Task: estimate the SevenNet-0 (machine-learned potential) result for Fe2B (space group I4/mcm).
Answer: ΔEf -0.40 eV/atom
As measured, Fe2B (I4/mcm) has a formation enthalpy of -71 kJ/mol.

Task: estimate the GGA-PBE result for RuIr3O8 (space group Cmmm).
Answer: ΔEf -0.85 eV/atom